isolated neutral S–K atom pair, collision: head-on, energy: CM frame, electronic state: lowest found | scalar-relativistic Hartree-Fock (remark: not checked against measurements) | r_min(E = 1000 eV) 0.446 Å | r_min(E = 3000 eV) 0.2855 Å
an isolated pair of neutral Ca and Lu atoms, lowest electronic state found, head-on collision, by centre-of-mass energy | scalar-relativistic LDA (remark: not checked against measurements) | r_min(E = 1000 eV) 0.600 Å | r_min(E = 3000 eV) 0.4292 Å